Calculated properties

Formula; Space group; Method; Result
rhombohedral In5La9S21; No. 146; r2SCAN; "mean Bader charge on lanthanum atoms 1.97 e; mean Bader charge on indium atoms 1.34 e; mean Bader charge on sulfur atoms -1.16 e"
rhombohedral Ir2Li6Ge; No. 166; r2SCAN; "mean Bader charge on lithium atoms 0.84 e; mean Bader charge on iridium atoms -2.00 e; mean Bader charge on germanium atoms -1.05 e"